DFT results

1. ordered Cd0.5Zn0.5S0.5Se0.5 (space group P3m1), uniaxial strain ε = -0.8% along [0001]: r²SCAN lowest optical phonon frequency at Γ (imaginary shown as negative) 45.04 cm-1
2. WPt (space group P4/mmm), -4.5% uniaxial strain along [110]: r²SCAN lowest optical phonon frequency at Γ (imaginary shown as negative) 83.76 cm-1
3. BiAlO3 (space group R-3), (0001) in-plane biaxial strain of +1.2%: r2SCAN+D4 lowest optical phonon frequency at Γ (imaginary shown as negative) 110.3 cm-1
4. ordered GaTe0.5Se0.5, two-dimensional (2D) nanosheet, in-plane εxx = εyy = +1%: PBEsol lowest optical phonon frequency at Γ (imaginary shown as negative) 47.96 cm-1
5. ordered Hf0.5Ti0.5C (space group P4/mmm): PBEsol lowest optical phonon frequency at Γ (imaginary shown as negative) 227.3 cm-1
6. ZnFe2LiAs2 (space group P4mm): MACE-MPA-0 (machine-learned potential) lowest optical phonon frequency at Γ (imaginary shown as negative) 100.6 cm-1
7. TlSr2AsI2 (space group P-6m2), (0001) in-plane biaxial strain of +1.5%: PBE lowest optical phonon frequency at Γ (imaginary shown as negative) 30.08 cm-1
8. ordered ZnS0.75Se0.25 (space group P3m1), pressure: 3 GPa: Stillinger-Weber (force field) lowest optical phonon frequency at Γ (imaginary shown as negative) 66.04 cm-1
9. CdPb3SeTe3 (space group Pmmm): PBEsol lowest optical phonon frequency at Γ (imaginary shown as negative) -33.44 cm-1
10. antifluorite dimagnesium carbide, uniaxial strain ε = -1.2% along [001]: PBEsol lowest optical phonon frequency at Γ (imaginary shown as negative) 374.6 cm-1, average high-frequency dielectric constant 8.700, static refractive index n(0) averaged over directions 2.950
11. LiC (space group Immm), -1.2% biaxial strain in the (001) plane: PBEsol lowest optical phonon frequency at Γ (imaginary shown as negative) 283.7 cm-1, average high-frequency dielectric constant 3.460, static refractive index n(0) averaged over directions 1.860
12. hafnium disulfide (HfS2), two-dimensional (2D) nanosheet, uniaxially strained in-plane by +0.75%, normal to a shortest lattice vector: PBE lowest optical phonon frequency at Γ (imaginary shown as negative) 139.6 cm-1
13. ordered In0.75Ga0.25Se0.75S0.25 (space group P3m1), (0001) in-plane biaxial strain of +3%: PET-MAD-S 1.6+D3(BJ) (machine-learned potential) lowest optical phonon frequency at Γ (imaginary shown as negative) 20.92 cm-1
14. gamma-indium monoselenide: PBE+D3(BJ) lowest optical phonon frequency at Γ (imaginary shown as negative) 38.54 cm-1
15. BiSbTe3, two-dimensional (2D) nanosheet, in-plane εxx = εyy = +1.5%: SevenNet-0 (machine-learned potential) lowest optical phonon frequency at Γ (imaginary shown as negative) 35.59 cm-1
16. ordered CaZr0.5Ti0.5O3 (space group P4/mmm): SevenNet-l3i5 (machine-learned potential) lowest optical phonon frequency at Γ (imaginary shown as negative) -262.4 cm-1